Compound	Space group	Case	Theory	Calculated E_gap [eV]	experiment
ordered In0.8Ga0.2P(100)	I-4m2	4.1 Å thin film	HSE06	2.22	bulk In0.8Ga0.2P (alloy, F-43m): band gap 1.54 eV (single crystal, 300 K, direct, absorption)